| Crystal | Symmetry | Method | Remark | Mixing enthalpy with respect to P4/mmm Ba<sub>2</sub>ZrPbO<sub>6</sub> and P4/mmm Ba<sub>2</sub>ZrSnO<sub>6</sub> [meV atom⁻¹] |
|---|---|---|---|---|
| Ba4Zr2SnPbO12 | I4/mmm | hybrid DFT (HSE06) | doubtful: it includes the strain energy of another functional's geometry | -1.454 |